Computed values

BaSrTe2 [P4/mmm], at 300 K by r2SCAN+rVV10 => phonon thermal conductivity along the a axis 6.7 W m⁻¹ K⁻¹, κ_lat (b axis) 6.7 W m⁻¹ K⁻¹, c-axis lattice thermal conductivity 6.0 W m⁻¹ K⁻¹
radium manganese chloride (Ra2MnCl6) [P2_1/c, monoclinic], at 300 K by r2SCAN+U+rVV10 => phonon thermal conductivity along the a axis 0.74 W m⁻¹ K⁻¹, κ_lat (b axis) 0.71 W m⁻¹ K⁻¹, c-axis lattice thermal conductivity 0.87 W m⁻¹ K⁻¹
tin vanadium oxide (SnV3O8) [P1, triclinic], at 600 K by r2SCAN+U => phonon thermal conductivity along the a axis 5.2 W m⁻¹ K⁻¹, κ_lat (b axis) 5.4 W m⁻¹ K⁻¹, c-axis lattice thermal conductivity 4.2 W m⁻¹ K⁻¹
La3ONS2 [C2/m, monoclinic], at 600 K by DFT-r2SCAN => lattice component of thermal conductivity (κ_l) 2.4 W m⁻¹ K⁻¹, isotope-pure lattice thermal conductivity (LTC) 2.4 W m⁻¹ K⁻¹, lattice thermal conductivity at a crystallite size of 100 nm 1.9 W m⁻¹ K⁻¹, lattice thermal diffusivity α_L 1.4 mm²/s, C_V per unit volume 1.74 MJ/(m³ K), heat-capacity-weighted relative anharmonic linewidth (% of phonon frequency) 3.9
calcium niobium oxide (CaNb2O6) [Pbcn, orthorhombic], at 600 K by DFT-r2SCAN => lattice component of thermal conductivity (κ_l) 2.4 W m⁻¹ K⁻¹, isotope-pure lattice thermal conductivity (LTC) 2.4 W m⁻¹ K⁻¹, lattice thermal conductivity at a crystallite size of 100 nm 2.1 W m⁻¹ K⁻¹, lattice thermal diffusivity α_L 0.78 mm²/s, C_V per unit volume 3.03 MJ/(m³ K), heat-capacity-weighted relative anharmonic linewidth (% of phonon frequency) 4.4
Sr5(O2)(PO4)3 [P63/m], at 300 K by DFT-r2SCAN (remark: metallic, and in good metals electrons carry most of the heat; the lattice part leaves out scattering by electrons, so may be too high) => lattice component of thermal conductivity (κ_l) 1.6 W m⁻¹ K⁻¹, isotope-pure lattice thermal conductivity (LTC) 1.6 W m⁻¹ K⁻¹, lattice thermal conductivity at a crystallite size of 100 nm 1.3 W m⁻¹ K⁻¹, lattice thermal diffusivity α_L 0.71 mm²/s, C_V per unit volume 2.18 MJ/(m³ K), heat-capacity-weighted relative anharmonic linewidth (% of phonon frequency) 5.1
cesium samarium sulfide (CsSmS2) [R-3m, rhombohedral], at 300 K by r2SCAN+rVV10 => phonon thermal conductivity along the a axis 4.0 W m⁻¹ K⁻¹, κ_lat (b axis) 4.0 W m⁻¹ K⁻¹, c-axis lattice thermal conductivity 2.7 W m⁻¹ K⁻¹
barium scandium oxide (Ba2Sc2O5) [Pnma, orthorhombic], at 300 K by DFT-r2SCAN => phonon thermal conductivity along the a axis 3.5 W m⁻¹ K⁻¹, κ_lat (b axis) 2.5 W m⁻¹ K⁻¹, c-axis lattice thermal conductivity 2.8 W m⁻¹ K⁻¹